Computed values

r2SCAN with HSE06 band edges predicts that a Sn_Bi center in BiScO4 in Cmmm, No. 65 (in equilibrium with the phases into which the crystal would decompose) (remark: further charges may be stable) has a formation energy with Fermi level in mid gap of 1.21 eV.
r2SCAN+rVV10 with HSE06 band edges predicts that a Mg_La center in La2GeI2 in R-3m, No. 166 (in the growth that favours it most) (remark: further charges may be stable) has a formation energy with Fermi level in mid gap of 1.33 eV.
r2SCAN with HSE06 band edges gives a H_i center in RuGa2 in Fddd, No. 70 (in the growth that favours it most) a formation energy with Fermi level in mid gap of 1.85 eV.
r2SCAN with HSE06 band edges predicts that a N_S center in Cu2GaAlSe2S2 in C2, No. 5 (in the growth that favours it most) (remark: further charges may be stable) has a formation energy with Fermi level in mid gap of 1.76 eV.
r2SCAN with HSE06 band edges predicts that a Cu_La center in La3CuO2S3 in Pnma, No. 62 (site 4c at 0.37 0.25 0.1, in the growth that favours it most) (remark: further charges may be stable) has a formation energy with Fermi level in mid gap of 0.63 eV.
r2SCAN with HSE06 band edges predicts that a Zn_Ca center in Ca2ZnN2 in I4/mmm, No. 139 (in the growth that favours it most) has a formation energy with Fermi level in mid gap of 2.05 eV.
r2SCAN+rVV10 with HSE06 band edges gives a N_O center in C19H13BrO3S in P-1, No. 2 (site 2i at 0.28 0.72 0.01, in equilibrium with the phases into which the crystal would decompose) a formation energy with Fermi level in mid gap of 1.49 eV.
r2SCAN with HSE06 band edges gives a Cu_i center in Na2Cu4S3 in C2/m, No. 12 (in the growth that favours it most) (remark: further charges may be stable) a formation energy with Fermi level in mid gap of 1.01 eV.
r2SCAN with HSE06 band edges gives interstitial H in T-YTaO4 in I41/a (in the growth that favours it most) a formation energy with Fermi level in mid gap of 1.28 eV.
r2SCAN+rVV10 with HSE06 band edges gives a Sb_Sn center in MgHgSn2P4 in I-4, No. 82 (site 2d at 0 0.5 0.75, in the growth that favours it most) a formation energy with Fermi level in mid gap of 0.94 eV.
r2SCAN with HSE06 band edges predicts that a C_N center in Zr2N2Se in P6_3/mmc, No. 194 (in the growth that favours it most) has a formation energy with Fermi level in mid gap of 1.57 eV.
r2SCAN with HSE06 band edges gives Ti on Zn's site in ZnInGaO4 in R3m (in the growth that favours it most) (remark: further charges may be stable) a formation energy with Fermi level in mid gap of -2.38 eV.